1. triclinic Cd$_2$B$_2$O$_5$ (cadmium pyroborate) (space group P-1): DFT-HSE06 net magnetization 0.00 μB/atom